* monoclinic ZrO2(-111), bare, reaction Zr(NMe2)4 → Zr(NMe2)3* + NMe2* (dissociative adsorption), lateral cell size 1.33 nm²: r²SCAN+rVV10 (remark: not checked against measurements; other bonds change too) ΔE_rxn (separated reactants → product) -2.97 eV